the chalcopyrite magnesium silicon arsenide(110) surface (t_film = 6.3 Å) was studied in PBEsol+D3(BJ) (remark: doubtful: it includes the strain energy of another functional's geometry), where its specific surface energy equals 1.00 J/m².

Within GGA-PBEsol, the Hf2CN(110) surface in #123 (t_film = 4.6 Å) is found to have a specific surface energy of 1.97 J/m².

Within GGA-PBEsol, the B1 lithium hydride(110) surface (t_film = 4.2 Å) is found to have a specific surface energy of 0.86 J/m².

Measurements on Ti (phase not stated) find a mean surface energy of 1.7 J/m² (high temperature, printed temperature unit doubtful). The (001) surface of Ti in Fm-3m (10.1 Å film) was studied in spline MEAM (force field), where its specific surface energy equals 1.51 J/m².

the B3 aluminum antimonide(110) surface (t_film = 4.4 Å) was studied in PBEsol+D3(BJ) (remark: doubtful: it includes the strain energy of another functional's geometry), where its specific surface energy equals 0.72 J/m².

Within DFT-LDA, the SiTiN2(11-20) surface in #166 (t_film = 6.9 Å) (remark: doubtful: it includes the strain energy of another functional's geometry) is found to have a specific surface energy of 2.80 J/m².

Within r2SCAN+rVV10, the TaAsP(010) surface in #12 (t_film = 10.0 Å) (remark: doubtful: it includes the strain energy of another functional's geometry) is found to have a specific surface energy of 2.09 J/m².

Experimentally, ZnSe (F-43m) has a surface energy of 0.6 J/m² ((110) face, fracture energy, fracture experiments). the wurtzite zinc(II) selenide(10-10) surface in #186 (t_film = 3.5 Å) was studied in r²SCAN, where its specific surface energy equals 0.31 J/m².